First-principles data

* ferroelectric orthorhombic hafnia, complex formed by a tantalum dopant on a hafnium site and a magnesium dopant on a hafnium site, charge 0, spin 1/2, about C1 symmetry, nucleus: O with 3 Hf at 2.01 to 2.22 Å, 2.58 Å from the atom with the most spin: DD-PBE0 on HSE06 geometries (remark: this charge is never the stable one; the electron may be partly the host's own) isotropic ¹⁷O hyperfine coupling a -12.4 MHz, axial ¹⁷O hyperfine coupling b (A∥ = a + 2b) -12.8 MHz, quadrupole coupling eQVzz/h of ¹⁷O 1.89 MHz, net spin on the atom (in its Voronoi cell) 0.073 electrons
* MgO [Fm-3m], F on O's site next to F on O's site, charge +1, spin 1/2, about D2h symmetry, nucleus: O with 6 Mg at 2.09 to 2.10 Å, 4.66 Å from the atom with the most spin, mean of 8 alike: HSE06 (remark: this charge is never the stable one) isotropic ¹⁷O hyperfine coupling a -10.3 MHz, axial ¹⁷O hyperfine coupling b (A∥ = a + 2b) -0.12 MHz, quadrupole coupling eQVzz/h of ¹⁷O 0.02 MHz, net spin on the atom (in its Voronoi cell) 0.002 electrons, net s spin on the atom (in its PAW sphere) 0.001 electrons
* beta-gallium(III) oxide [C2/m], complex formed by a lithium dopant on a gallium site and a fluorine dopant on an oxygen site, charge +1, spin 1, on the Ga site with 4 O at a mean 1.84 Å and the O site with 3 Ga at a mean 1.91 Å, about Cs symmetry, nucleus: O with 3 Ga at 1.85 to 2.00 Å, 2.48 Å from the atom with the most spin, mean of 2 alike: PBEsol on HSE06 geometries isotropic ¹⁷O hyperfine coupling a -13.7 MHz, axial ¹⁷O hyperfine coupling b (A∥ = a + 2b) -16.6 MHz, quadrupole coupling eQVzz/h of ¹⁷O 2.03 MHz, net spin on the atom (in its Voronoi cell) 0.206 electrons
* baddeleyite (zirconium dioxide), chromium dopant on a zirconium site, charge +1, spin 1/2, about C1 symmetry, nucleus: O with 1 Cr at 1.84 Å and 2 Zr at 2.11 to 2.13 Å, 1.84 Å from the atom with the most spin: r2SCAN on HSE06 geometries (remark: in a test radical the isotropic part was over 25% off the all-electron value) isotropic ¹⁷O hyperfine coupling a 2.55 MHz, axial ¹⁷O hyperfine coupling b (A∥ = a + 2b) -5.42 MHz
* α-aluminum oxide, complex formed by a zirconium dopant on an aluminum site and a gallium dopant on an aluminum site, charge 0, spin 1/2, about C1 symmetry, nucleus: O with 3 Al at 1.82 to 1.94 Å and 1 Zr at 2.09 Å, 2.09 Å from the atom with the most spin: DD-PBE0 on HSE06 geometries (remark: this charge is never the stable one) isotropic ¹⁷O hyperfine coupling a -0.11 MHz, axial ¹⁷O hyperfine coupling b (A∥ = a + 2b) -5.15 MHz, quadrupole coupling eQVzz/h of ¹⁷O -2.72 MHz, net spin on the atom (in its Voronoi cell) 0.061 electrons
* hexagonal lanthana [P3̄m1], complex formed by the oxygen vacancy and a fluorine dopant on an oxygen site, charge -2, spin 3/2, on the O site with 6 La at a mean 2.73 Å and the O site with 4 La at a mean 2.39 Å, about Cs symmetry, nucleus: O with 4 La at 2.35 to 2.46 Å, 5.98 Å from the atom with the most spin: HSE06 (remark: the ground state is unsure) isotropic ¹⁷O hyperfine coupling a -2.63 MHz, axial ¹⁷O hyperfine coupling b (A∥ = a + 2b) -0.26 MHz, quadrupole coupling eQVzz/h of ¹⁷O -0.43 MHz, field-gradient asymmetry η 0.61, net spin on the atom (in its Voronoi cell) 0.008 electrons, net s spin on the atom (in its PAW sphere) 0.001 electrons
* zinc(II) oxide, complex formed by a magnesium dopant on a zinc site and a lithium dopant on a zinc site, charge 0, spin 1/2, about Cs symmetry, nucleus: O with 1 Li at 1.89 Å, 1 Mg at 1.93 Å and 2 Zn at 1.94 Å, 3.36 Å from the atom with the most spin: r2SCAN on HSE06 geometries (remark: in a test radical the isotropic part was over 25% off the all-electron value) isotropic ¹⁷O hyperfine coupling a -1.78 MHz, axial ¹⁷O hyperfine coupling b (A∥ = a + 2b) -2.79 MHz
* ordered Hf₀.₅Zr₀.₅O₂ [Pc], complex formed by a fluorine dopant on an oxygen site and an aluminum dopant on a zirconium site, polar orthorhombic phase, Hf and Zr in alternate (001) planes, charge -1, spin 1/2, on the O site with 1 Hf and 2 Zr at a mean 2.11 Å, about C1 symmetry, nucleus: O with 2 Zr at 2.11 to 2.31 Å and 2 Hf at 2.13 to 2.18 Å, 2.31 Å from the atom with the most spin: HSE06 isotropic ¹⁷O hyperfine coupling a -8.71 MHz, axial ¹⁷O hyperfine coupling b (A∥ = a + 2b) -6.13 MHz, quadrupole coupling eQVzz/h of ¹⁷O -1.05 MHz, field-gradient asymmetry η 0.88, net spin on the atom (in its Voronoi cell) 0.079 electrons, net s spin on the atom (in its PAW sphere) 0.001 electrons
* alpha-quartz SiO2 [P3221], Al on Si's site next to interstitial Na, charge -1, spin 1/2, about C1 symmetry, nucleus: O with 1 Si at 1.65 Å, 1 Al at 1.72 Å and 1 Na at 2.19 Å, 1.65 Å from the atom with the most spin: PBEsol on HSE06 geometries (remark: this charge is never the stable one) isotropic ¹⁷O hyperfine coupling a -29.9 MHz, axial ¹⁷O hyperfine coupling b (A∥ = a + 2b) -3.05 MHz, quadrupole coupling eQVzz/h of ¹⁷O -4.29 MHz, net spin on the atom (in its Voronoi cell) 0.026 electrons
* argutite (germania), complex formed by a gallium dopant on a germanium site and a gallium dopant on a germanium site, charge 0, spin 1, about Cs symmetry, nucleus: O with 2 Ge at 1.96 to 2.02 Å and 1 Ga at 2.08 Å, 3.0 Å from the atom with the most spin: HSE06 isotropic ¹⁷O hyperfine coupling a -27.3 MHz, axial ¹⁷O hyperfine coupling b (A∥ = a + 2b) -63.1 MHz, quadrupole coupling eQVzz/h of ¹⁷O -11.7 MHz, field-gradient asymmetry η 0.35, net spin on the atom (in its Voronoi cell) 0.830 electrons, net s spin on the atom (in its PAW sphere) 0.013 electrons
* rutile titania [P4₂/mnm], iridium dopant on a titanium site, charge +3, spin 1, about D2h symmetry, nucleus: O with 1 Ir at 1.89 Å and 2 Ti at 2.10 Å, 1.89 Å from the atom with the most spin, mean of 2 alike: PBEsol on HSE06 geometries (remark: the ground state is unsure) isotropic ¹⁷O hyperfine coupling a 0.95 MHz, axial ¹⁷O hyperfine coupling b (A∥ = a + 2b) 5.05 MHz, quadrupole coupling eQVzz/h of ¹⁷O 2.98 MHz, net spin on the atom (in its Voronoi cell) 0.014 electrons
* cassiterite (stannic oxide), technetium dopant on a tin site, charge 0, spin 3/2, about D2h symmetry, nucleus: O with 3 Sn at 2.06 to 2.07 Å, 3.81 Å from the atom with the most spin, mean of 4 alike: r2SCAN on HSE06 geometries (remark: in a test radical the isotropic part was over 25% off the all-electron value) isotropic ¹⁷O hyperfine coupling a -2.33 MHz, axial ¹⁷O hyperfine coupling b (A∥ = a + 2b) -0.30 MHz
* zircon (ZrSiO₄), complex formed by a hydrogen interstitial defect and an aluminum dopant on a silicon site, charge +1, spin 1/2, about C1 symmetry, nucleus: O with 1 Si at 1.64 Å and 2 Zr at 2.19 to 2.32 Å, 2.79 Å from the atom with the most spin: PBEsol on HSE06 geometries isotropic ¹⁷O hyperfine coupling a -2.71 MHz, axial ¹⁷O hyperfine coupling b (A∥ = a + 2b) -5.36 MHz, quadrupole coupling eQVzz/h of ¹⁷O -2.08 MHz, net spin on the atom (in its Voronoi cell) 0.032 electrons